## β-gallium oxide, S(O), charge +3, spin 1/2, on the O site with 3 Ga at a mean 1.91 Å, about C1 symmetry, nucleus: O with 1 S at 1.58 Å and 1 Ga at 2.02 Å, 1.58 Å from the atom with the most spin
HSE06 results
remark: this charge is never the stable one
isotropic ¹⁷O hyperfine coupling a: -19.2 MHz
axial ¹⁷O hyperfine coupling b (A∥ = a + 2b): -31.0 MHz
quadrupole coupling eQVzz/h of ¹⁷O: -9.28 MHz
field-gradient asymmetry η: 0.04
net spin on the atom (in its Voronoi cell): 0.171 electrons
net s spin on the atom (in its PAW sphere): 0.003 electrons

## amorphous Ga-Zn oxide (Ga:Zn = 2:1), Ga atom (neighbours O at 1.82, 1.84 and 1.88 Å; H at 1.58 Å; nearest metal Zn at 2.90 Å; 1.58 Å from the defect) at an O vacancy with one H 4.1 Å away (charge -1; as H on metal; the missing O was bonded to 2 Ga and 1 Zn; the metals nearest to the vacant site are Zn at 1.3 Å, Ga at 1.4 Å, Ga at 2.5 Å, Ga at 3.3 Å and Ga at 3.7 Å)
r2SCAN results
remark: not checked against measurements; a learned potential made the glass; metals trap two of the electrons; includes a lasting rearrangement of the glass; without the cell's charged background, about 0.2 eV higher per unit of positive charge; with the core hole its sign may differ
initial-state Ga 1s binding-energy shift (relative to its element's mean in the defect-free film): 0.08 eV
initial-state Ga 1s binding-energy shift (relative to the same atom without the defect): -0.01 eV

## Hf(CH3O)(MeCp)2(CH3)(NH) adsorbed on Hf/N-terminated HfN(100)
rev-vdW-DF2 results
remark: some starts fell apart, so it may be short-lived
net Bader charge on the adsorbate: -1.45 e
work function change on adsorption (one adsorbate per 1.54 nm²): 0.16 eV
highest harmonic wavenumber of the adsorbate: 3393 cm-1

## system of one Br atom and a single unsupported 1H-MoS2 sheet without defects, translocation transition state
r²SCAN+rVV10 results
remark: bonds of the sheet break open; new bonds form within the sheet; the top may be in a higher spin state
distance from the sheet's mid-plane: 0.02 Å
Bader charge of Br: -0.27 e
magnetic moment in the PAW sphere of Br: 0.18 μB
shortest distance from the guest Br to the sheet's Mo: 2.40 Å
largest displacement of an atom of the sheet: 1.48 Å
deformation energy of the sheet: 8.49 eV

## wurtzite gallium nitride [P63mc, #186], As(N)–Be(Ga), most stable configuration of each charge state
HSE06 results
remark: not checked against measurements
lowest principal value of the elastic dipole (positive if it expands the crystal) (charge +1, Fermi level at the valence band top): -0.4 eV
middle principal value of the elastic dipole (positive if it expands the crystal) (charge +1, Fermi level at the valence band top): 14.4 eV
highest principal value of the elastic dipole (positive if it expands the crystal) (charge +1, Fermi level at the valence band top): 19.5 eV

## the reaction CHC(O)O* → CHCO* + O* on Ir(100)
harmonic transition-state theory on optB88-vdW//rev-vdW-DF2 results
remark: the same calculation in rev-vdW-DF2 missed its lab check on barriers; no saddle was found on the path
log10 of the forward rate constant in s⁻¹ (200 °C): 9.0
log10 of the forward rate constant in s⁻¹ (300 °C): 10.0
log10 of the forward rate constant in s⁻¹ (400 °C): 10.8
log10 of the backward rate constant in s⁻¹ (300 °C, per site at unit coverages): 9.8

## α-quartz SiO2(10-10) with 7.6 vicinal silanols per nm², after replacing 7.6 OH per nm² by F, removal of one surface atom as SiF4(g), surface area of 1.31 nm² per cell
RPBE//r²SCAN+rVV10 results
remark: not checked against measurements; an upper bound
removal energy (at the easiest site found, with any ligands taken from the surface): 7.07 eV

## [VO(C2H5O7P2)(OH)(H2O)2]2- in aqueous media, octahedral, doublet, ligand bound by 2 phosphoryl O, protonated at alcohol O and phosphoryl O; ligand, in any protonation state: 1-hydroxyethane-1,1-diphosphonate
ωB97M-V/SMD//B3LYP-D4 with 12 explicit outer waters results
total intrinsic atomic orbital charge on the outer waters: -0.43 e